When a neutral S-site vacancy in tetrapalladium sulfide [P-42<sub>1</sub>c] (supercell size: 40 atoms, chemical potential limit: Pd-rich) is calculated with PBEsol, the ΔE<sub>f</sub> is 1.53 eV.